Compound & System & Method & Remark & Result \\
\hline
bare monoclinic HfO2(-111) & Si atom (in CH3Cl2Si; bonded to C and 2 Cl, and to O of the surface) of reacted SiMeCl3 (split into CH3Cl2Si (on Hf and O) and Cl (on Hf)), coverage 0.76 per nm² & PBEsol ΔSCF on r2SCAN+rVV10 geometries & not checked against measurements; other products may be lower & core-level Si 2p3/2 binding-energy shift (relative to Si bonded to C and 3 Cl in gaseous SiMeCl3) -0.92 eV \\
SiO$_{2}$ glass of ordinary density modelled by the bond-switching method & reaction Si-O + HCl → Si-Cl + H-O of one molecule with one Si-O bond, lowest located in a site search for this bond type & PBE0-D3(BJ) on r2SCAN+rVV10 geometries & barely checked against measurements; the glass is a bond-switching model; probably about 0.2 eV too low, to judge by coupled cluster on molecules; the attacked bond doesn't fully break & transition-state energy relative to the gas-phase molecule and pristine glass 0.54 eV \\